DFT results

Crystal  Space group  System  Theory  Remark  Axial ¹⁹³Ir hyperfine coupling b (A∥ = a + 2b) [MHz]
alpha-Al2O3  R-3c  Ir substituting for Al, charge +1, spin 1/2, about C3 symmetry, nucleus: Ir with 6 O at 1.97 to 1.99 Å, part of the defect and with the most spin  DD-PBE0 on HSE06 geometries  transition-metal guests' couplings missed their lab check; the orbital term is left out, and may be large; the isotropic part lacks core polarization  23.0
InGaZnO4  P2/m  Ir on Ga's site, Ga and Zn ordered in rows, charge 0, spin 1, about Cs symmetry, nucleus: Ir with 5 O at 2.02 to 2.10 Å, part of the defect and with the most spin  DD-PBE0 on HSE06 geometries  transition-metal guests' couplings missed their lab check; the orbital term is left out, and may be large; the isotropic part lacks core polarization  -22.2